| Formula | Case | Theory | Remark | Result |
|---|---|---|---|---|
| a free-standing (110) film of 8 cation layers cut from monoclinic (P21/c) ZrO2 | with 3 × (O added as a peroxide) on each face per 39 Å² cell | r²SCAN+rVV10 | not checked against measurements | distance between cation planes 1 and 2, counting inward from the surface (average of top and bottom faces) 1.395 angstrom; distance between cation planes 2 and 3, counting inward from the surface (average of top and bottom faces) 2.175 angstrom; distance between cation planes 3 and 4, counting inward from the surface (average of top and bottom faces) 1.508 angstrom; distance between cation planes 4 and 5, counting inward from the surface (average of top and bottom faces) 2.131 angstrom |
| a free-standing (101) film of 3 cation layers cut from tetragonal (P42/nmc) HfO2 | indexed on a 3.6 × 3.6 × 5.2 Å cell, with 4 H2O taken up on each face per 45 Å² cell | r²SCAN+rVV10 | not checked against measurements; it may have no barrier to the lower form; only metastable | distance between cation planes 1 and 2, counting inward from the surface (average of top and bottom faces) 2.982 angstrom |
| freestanding Hf0.5Zr0.5O2 membrane with (110) faces and 8 cation layers, derived from the monoclinic P21/c polymorph | alternating planes of hafnium and zirconium, uptake of 2 H2O per 38 Å² cell on each face | r²SCAN+rVV10 | not checked against measurements | distance between cation planes 1 and 2, counting inward from the surface (average of top and bottom faces) 1.417 angstrom; distance between cation planes 2 and 3, counting inward from the surface (average of top and bottom faces) 2.163 angstrom; distance between cation planes 3 and 4, counting inward from the surface (average of top and bottom faces) 1.486 angstrom; distance between cation planes 4 and 5, counting inward from the surface (average of top and bottom faces) 2.131 angstrom |